Simulation summary

hexagonal PbSTe (P6_3mc, no. 186)
functional: r2SCAN+rVV10
minimum optical phonon frequency ω_min at the Γ point (imaginary modes negative): -52.05 cm^-1

Mg2Zn2SSe3 (R3m), on the lattice of Cd2Zn2SSe3
functional: MACE-MPA-0 (machine-learned potential)
minimum optical phonon frequency ω_min at the Γ point (imaginary modes negative): 43.72 cm^-1